Calculated properties

Calculations on PtRhLa (Imma, No. 74) with DFT-HSE06 (remark: doubtful: it includes the strain energy of another functional's geometry) yield an energy of formation of -1.04 eV/atom.
Calculations on AlSn$_2$MgSr (I-4m2, No. 119) with DFT-PBEsol yield an energy of formation of -0.36 eV/atom.
With r2SCAN+SOC, we obtain for AuMgSr$_2$ (R3m, No. 160) an energy of formation of -0.43 eV/atom.
Calculations on Sc$_2$O$_2$BrI (P4mm, No. 99) with rev-vdW-DF2 yield an energy of formation of -2.90 eV/atom.
With DFT-HSE06, we obtain for InTi$_4$MgN$_2$ (P-6m2, No. 187) (remark: doubtful: it includes the strain energy of another functional's geometry) an energy of formation of -1.08 eV/atom.
Calculations on ZnHg$_4$S$_3$Se$_2$ (R3m, No. 160) with TM yield an energy of formation of -0.21 eV/atom.
Calculations on CoNiVSi3 (I212121) with DFT (LDA) (remark: doubtful: it includes the strain energy of another functional's geometry) yield an energy of formation of -0.47 eV/atom.
Calculations on GaAu$_2$Zr (I4/mmm, No. 139) with PET-OMAD-S (machine-learned potential) yield an energy of formation of -0.49 eV/atom.
Calculations on Cd3Sc3P3SeS2 (Cm) with DFT-r2SCAN yield an energy of formation of -1.03 eV/atom.
Calculations on Zn$_3$Se$_2$Te (Pmm2, No. 25) with DFT-r2SCAN yield an energy of formation of -0.73 eV/atom.
Calculations on ZnCdMg$_2$Se$_4$ (R3m, No. 160) with DFT (LDA) yield an energy of formation of -0.90 eV/atom.
Calculations on InCsBr$_2$ (C2/c, No. 15) with rSCAN (remark: doubtful: it includes the strain energy of another functional's geometry) yield an energy of formation of -1.44 eV/atom.
With mBEEF, we obtain for Zr$_3$P$_4$ (I-43d, No. 220) an energy of formation of -1.14 eV/atom.
With DFT-r2SCAN, we obtain for SnCd2Te3 (Ama2) an energy of formation of -0.37 eV/atom.
Calculations on AgRbCsSb (Ama2, No. 40) with DFT-PBEsol yield an energy of formation of -0.37 eV/atom.
With DFT-HSE06, we obtain for NiAuMg$_2$ (P4/mmm, No. 123) (remark: doubtful: it includes the strain energy of another functional's geometry) an energy of formation of -0.34 eV/atom.
Calculations on VHf$_3$C$_4$ (I4/mmm, No. 139) with DFT (LDA) (remark: doubtful: it includes the strain energy of another functional's geometry) yield an energy of formation of -0.83 eV/atom.
Calculations on InSc$_2$Te (R3m, No. 160) with DFT-r2SCAN yield an energy of formation of -0.75 eV/atom.
Calculations on InAl$_3$Ba$_2$O$_8$ (P3, No. 143) with MACE-MPA-0 (machine-learned potential) yield an energy of formation of -2.86 eV/atom.
With DFT-r2SCAN, we obtain for PbSrSb$_2$O$_4$Cl$_2$ (Amm2, No. 38) an energy of formation of -1.89 eV/atom.
With DFT-r2SCAN, we obtain for NbCrBa$_2$SO$_5$ (I4mm, No. 107) (remark: not the ground state) an energy of formation of -2.67 eV/atom.
Calculations on Ni$_6$Ru$_3$WMo$_2$ (C2/m, No. 12) with RPA@r2SCAN yield an energy of formation of 0.00 eV/atom.
With DFT-r2SCAN, we obtain for Ga$_5$AlRu$_2$Mn$_4$ (I4mm, No. 107) (remark: not the ground state) an energy of formation of -0.27 eV/atom.
With MACE-MPA-0 (machine-learned potential), we obtain for MgAs$_4$O$_8$ (P-1, No. 2) an energy of formation of -1.43 eV/atom.